According to vdW-DF2, Mg3Cd3Se5Te [No. 156] (-0.8% uniaxial deformation along [0001]) has a computed band gap of 0.17 eV.
According to LDA, SrYAu2Cu2 [No. 164] has an average DOS within approximately ±0.2 eV of the Fermi level of 0.587 states/eV per atom.
According to r²SCAN, RbNa2Sc3S6 [Cm] (remark: doubtful) has an electron effective mass of 0.91 mₑ.
According to PBEsol, cubic CaSiO3 perovskite [Pm-3m] (+2% uniaxial strain along [001]) has an energy relative to the unstrained structure of 2.878 meV/atom and a uniaxial stress σ (positive in tension) of 5.212 GPa.
At the HSE06 level, W2InGaO8 [No. 44] (P = 6 GPa) shows a mean atomic volume of 11.0 Å^3/atom.
At the MACE-MPA-0 (machine-learned potential) level, Ti2N [P-3m1] (+3.6% shear strain between [11-20] and [1-100]) (remark: without LO-TO splitting) shows an ω_max(Γ) of 510 cm⁻¹.
At the PBEsol level, ZrAg5O3 [No. 157] shows a bulk modulus B of 95 GPa.
At the HSE06 level, InAl2N3 [I-4m2] shows a computed band gap of 2.94 eV.
At the PET-OMAD-S (machine-learned potential) level, SrGeNb2O8 [No. 12] shows a mean atomic volume of 15.1 Å^3/atom.
At the r²SCAN level, Ti3CN2 [Immm] shows a length of lattice vector a of 3.013 Å, a unit-cell edge length b of 4.255 Å, a unit-cell edge length c of 9.065 Å, a D_calc of 5.248 g/cm^3 and a mean distance to the closest neighbouring atom of 2.121 Å.
At the vdW-DF3-opt2 level, CuInSb [No. 11] shows an average DOS within approximately ±0.2 eV of the Fermi level of 0.408 states/eV per atom.
According to PET-OMAD-S (machine-learned potential), Al7As2Sb5 [No. 160] (-2% uniaxial deformation along [11-20]) has an energy relative to the unstrained structure of 2.669 meV/atom and a uniaxial stress σ (positive in tension) of -1.573 GPa.
According to HSE06, YPd3Au2 [No. 65] has a computed band gap of 0.00 eV.
At the PBEsol level, AgGa3 [No. 123] (remark: without LO-TO splitting) shows an ω_max(Γ) of 161 cm⁻¹.
At the HSE06 level, LiAgGa2S4 [No. 121] ((001) biaxial strain, ε = +2.4%) shows a computed smallest valence-to-conduction band gap at the same k-point of 2.387 eV, an energy relative to the unstrained structure of 6.459 meV/atom and a mean biaxial stress (tension positive) of 2.031 GPa.
At the HSE06 level, Zr2Ti4CuAgN2 [No. 139] shows a polycrystalline transverse sound velocity of 4.068 km/s and an elastic Debye temperature θD of 546.5 K.